Q: What does DFT (PBEsol) give for tetragonal Co4ZnIn3 (space group P4/mmm, No. 123)?
A: The C33 is 214.1 GPa, the C44 is 99.37 GPa, the Poisson's ratio (Voigt–Reuss–Hill average) is 0.313, the longitudinal wave velocity of the polycrystalline aggregate is 5.090 km s⁻¹, the polycrystalline shear wave velocity is 2.657 km s⁻¹ and the Debye temperature (elastic) is 369.9 K.

Task: estimate the DFT (PBEsol) result for orthorhombic Fe2CoCuB4 (space group Imm2, No. 44) (uniaxial strain ∥ [100]: -2.4%).
Answer: first-shell Fe bond distance (max.) 2.147 Å and average strain perpendicular to the loading direction 0.810 %